DFT results

Task: estimate the EV93 result for InAlBP3 in Imm2.
Answer: harmonic average of the effective mass of holes over crystal directions 0.300 m_e

Task: estimate the r²SCAN+rVV10 result for carbon diselenide in Cmce (at 4 gigapascals) (remark: doubtful).
Answer: harmonic average of the effective mass of holes over crystal directions 0.395 m_e

Q: What does TM give for Ca2SiTe4 in P21/m?
A: The harmonic average of the effective mass of holes over crystal directions is 0.417 m_e.

Q: What does rVV10 give for C6Br6 in P21/c (+0.75% biaxial strain in the (100) plane)?
A: The harmonic average of the effective mass of holes over crystal directions is 1.901 m_e.

Q: What does GLLB-SC give for Be3ZnTe3S in Imm2 (Cm ordering, 42% unlike pairs)?
A: The harmonic average of the effective mass of holes over crystal directions is 0.327 m_e.

Task: estimate the vdW-DF3-opt2 result for Rb2KCu3P2 in R-3m.
Answer: harmonic average of the effective mass of holes over crystal directions 1.082 m_e

Task: estimate the r²SCAN+D4 result for C12H12S4 in P21/c (at 3 gigapascals).
Answer: harmonic average of the effective mass of holes over crystal directions 0.660 m_e

Q: What does rVV10+SOC give for SrPb2Te3 in P-3m1?
A: The harmonic average of the effective mass of holes over crystal directions is 0.114 m_e, the Hill shear modulus is 20.91 GPa, the E_Hill is 52.90 GPa, the stiffness matrix element C11 is 63.56 GPa and the stiffness matrix element C12 is 18.57 GPa.

Q: What does GFN1-xTB (tight binding) give for karrooite (MgTi2O5) in Cmcm (+1.8% shear strain between [010] and [100])?
A: The harmonic average of the effective mass of holes over crystal directions is 0.766 m_e, the E_strained − E_unstrained is 0.647 meV per atom and the shear component of the stress tensor is 1.157 GPa.

Task: estimate the TASK result for Ba2Ag2ZnO2Se2 in I4/mmm.
Answer: harmonic average of the effective mass of holes over crystal directions 0.583 m_e

Task: estimate the DFT-PBEsol result for silicon disulfide in C2/m (remark: doubtful).
Answer: harmonic average of the effective mass of holes over crystal directions 0.408 m_e

Task: estimate the DFT-PBEsol result for Ca4Sb2S in I4/mmm.
Answer: harmonic average of the effective mass of holes over crystal directions 0.282 m_e

Q: What does DFT-r2SCAN give for hexagonal strontium nickelate?
A: The harmonic average of the effective mass of holes over crystal directions is 3.633 m_e.

Q: What does SOGGA give for ordered Cs0.5Rb0.5MgSb0.5P0.5 in P-3m1?
A: The harmonic average of the effective mass of holes over crystal directions is 0.275 m_e.

Q: What does DFT (LDA) give for HfSiO4 in Cmmm?
A: The harmonic average of the effective mass of holes over crystal directions is 1.625 m_e.

Q: What does vdW-DF2 give for Ba3ScAlO6 in Cmmm?
A: The harmonic average of the effective mass of holes over crystal directions is 1.399 m_e.